Computed values

Q: What does HSE06+D3(BJ) give for a Br_S center (site 4 of 7) in Hf3TaS7Se (space group P3m1) (1 in 28) (remark: doubtful: it includes the strain energy of another functional's geometry)?
A: The substitution energy is -0.48 eV.

Q: What does r2SCAN+rVV10 give for a (10-10)-oriented surface of TiMn2O6 (space group P-31m) (4.1 Å film) (remark: not the ground state)?
A: The largest spin moment on one atom is 2.634 μB.

Q: What does GGA-PBEsol give for a Mg_Zn^{0} center in ordered Mg0.875Zn0.125 (space group P-6m2) (48-atom cell) (remark: doubtful)?
A: The density of states within about 0.4 eV of the Fermi level is 0.339 states/eV per atom.

Task: estimate the r²SCAN result for CoCu3In6 (space group P3m1).
Answer: lattice constant a 4.477 Å and lattice constant c 10.69 Å

Task: estimate the HISS result for a (100)-oriented surface of KCO2H (space group Cmcm) (8.8 Å film).
Answer: computed band gap 7.06 eV

Task: estimate the DFT-LDA result for a sheet of ZrSn2S6 (space group P-31m) (3 layers).
Answer: computed band gap 0.68 eV

Task: estimate the GGA-PBEsol result for an In_Al center in CaAl2Se4 (space group Cccm) (1 in 12).
Answer: substitution energy 1.08 eV

Q: What does r2SCAN+D3(BJ) give for Te substituting for I in BeZnI4 (space group C2) (1 in 24)?
A: The net spin moment of the cell is 1 μB and the largest spin moment on one atom is 0.386 μB.

Task: estimate the GGA-PBEsol result for a Vac_Ga^{0} center (site 1 of 6) in Ga6AlN7 (space group Cm) (28-atom cell, from the pure elements).
Answer: defect formation energy 7.54 eV

Q: What does r2SCAN+SOC give for W substituting for Zr in Hf3ZrN2 (space group P-3m1) (1 in 6)?
A: The density of states within about 0.4 eV of the Fermi level is 0.569 states/eV per atom.

Task: estimate the WC result for a S_i^{0} center in Y8GeSe3S3 (space group R-3m) (30-atom cell).
Answer: density of states within about 0.4 eV of the Fermi level 0.397 states/eV per atom

Q: What does PET-OMAD-S (machine-learned potential) give for a neutral Zn vacancy in Zr3Pd2Zn (space group P4mm) (24-atom cell, from the pure elements)?
A: The defect formation energy is 1.49 eV.

Task: estimate the HSE result for a (10-10)-oriented surface of FrMnBr3 (space group P63/mmc) (19.8 Å film) (remark: not the ground state).
Answer: net moment 1.00 μB per atom

Q: What does r²SCAN give for Ge substituting for Al (site 1 of 3) in Ru2Ni3PtAl6 (space group P4/mmm) (4.17% Ge)?
A: The density of states within about 0.4 eV of the Fermi level is 0.366 states/eV per atom.

Task: estimate the rSCAN result for a Vac_C^{0} center in Si4C (space group C2) (40-atom cell, Si-rich) (remark: doubtful: it includes the strain energy of another functional's geometry).
Answer: defect formation energy 2.80 eV

Task: estimate the r2SCAN+D3(BJ)-ATM result for Sb substituting for Se in AgCd2GaSe4 (space group I-42m) (1 in 16).
Answer: net spin moment of the cell 1 μB and largest spin moment on one atom 0.251 μB

Task: estimate the r²SCAN result for Ta4TiV3Fe4 (space group P2/m).
Answer: density of states within about 0.4 eV of the Fermi level 1.007 states/eV per atom, shear modulus (Hill average) 88.55 GPa, Young's modulus (Hill average) 235.8 GPa, energy of mixing from TaVFe and TaTiFe in the Imma structure 21.79 meV/atom, Poisson's ratio (Hill average) 0.332 and longitudinal speed of sound in a polycrystal 5.540 km/s

Q: What does r²SCAN give for CuGa4 (space group P3121)?
A: The density is 6.821 g/cm³, the mean distance to the nearest neighbour is 2.506 Å, the lattice constant a is 5.991 Å, the lattice constant c is 8.045 Å and the mean distance from Ga to its 8 nearest neighbours is 2.746 Å.

Task: estimate the r2SCAN+D3(BJ)-ATM result for the (11-20) surface of MgScS2 (space group R-3m) (10.8 Å film).
Answer: work function 3.10 eV

Task: estimate the HSE result for LaPdBi2 (space group C2/m).
Answer: density of states within about 0.4 eV of the Fermi level 0.441 states/eV per atom

Q: What does GGA-PBEsol give for a (010)-oriented surface of InSeO3F (space group P-1) (12.4 Å film)?
A: The mean distance to the nearest neighbour is 1.844 Å, the distance between the film's outermost nuclei is 11.24 Å and the shortest distance between two atoms is 1.685 Å.

Q: What does HSE give for Fr2RbLuF6 (space group Fm-3m)?
A: The lattice constant a is 9.725 Å, the density is 5.925 g/cm³, the mean distance to the nearest neighbour is 2.460 Å and the shortest distance between two atoms is 2.139 Å.

Q: What does DFT-LDA give for ZrTe2 (space group C2/m)?
A: The density of states within about 0.4 eV of the Fermi level is 0.357 states/eV per atom, the shear modulus (Hill average) is 37.27 GPa, the Young's modulus (Hill average) is 95.55 GPa, the Poisson's ratio (Hill average) is 0.282, the longitudinal speed of sound in a polycrystal is 4.047 km/s and the transverse speed of sound in a polycrystal is 2.231 km/s.

Q: What does HSE03 give for a Vac_Sc^{0} center in LaScNi2Ga2 (space group P-3m1) (24-atom cell)?
A: The density of states within about 0.4 eV of the Fermi level is 0.674 states/eV per atom.

Task: estimate the GGA-PBEsol result for a (100)-oriented surface of Mg4Sn3 (space group Immm) (8.1 Å film).
Answer: surface energy 0.70 J/m²

Q: What does HSE give for YMnGe (space group P4/nmm) (remark: doubtful: it includes the strain energy of another functional's geometry)?
A: The energy of formation is -0.50 eV per atom.

Task: estimate the WC result for an O_C center in Y2MnAuC (space group P4/mmm) (1 in 6).
Answer: density of states within about 0.4 eV of the Fermi level 0.643 states/eV per atom, net spin moment of the cell 0.001 μB and largest spin moment on one atom 3.112 μB

Q: What does MACE-MPA-0 (machine-learned potential) give for Y8RuCu2 (space group C2/m)?
A: The volume is 25.9 Å³ per atom.

Task: estimate the HSEsol result for a (100)-oriented surface of Mg3Hf2TiN6 (space group C2/m) (19.8 Å film).
Answer: ionization potential 4.47 eV

Task: estimate the PBEsol+DMFT result for a (100)-oriented surface of Ca2Cu3O5 (space group Cmmm) (3.8 Å film).
Answer: computed band gap 1.36 eV

Q: What does GGA-PBEsol give for a (0001) film of CoCu4 (about 10 Å thick ({111} on the underlying cubic axes), with Ag for the outermost Cu)?
A: The net moment is 0.30 μB per atom.

Task: estimate the DFT-LDA result for P substituting for O (site 1 of 3) in Ag2BiO3 (space group Pnn2) (1 in 12) (remark: doubtful: it includes the strain energy of another functional's geometry).
Answer: substitution energy 2.22 eV